Calculated properties

[MACE-MPA-0 (machine-learned potential)] ordered Ge0.75Si0.25 in P-4m2, no. 115, under biaxial strain of +3% in the (001) plane: strain energy = 14.23 meV per atom, mean in-plane stress (negative in compression) = 3.217 GPa
[Vashishta (force field)] 2H-silicon carbide in P63mc, no. 186, +2.4% [0001] uniaxial strain, lateral dimensions fixed: strain energy = 7.224 meV per atom, σ (uniaxial, tension positive) = 9.479 GPa
[GFN1-xTB (tight binding)] zinc-blende aluminum arsenide in F-43m, no. 216, +3% [110] uniaxial strain, lateral dimensions fixed: strain energy = 6.292 meV per atom, σ (uniaxial, tension positive) = 3.006 GPa
[GGA-PBEsol] antifluorite beryllium carbide, +1.6% [111] uniaxial strain, lateral dimensions fixed: strain energy = 2.055 meV per atom, σ (uniaxial, tension positive) = 7.306 GPa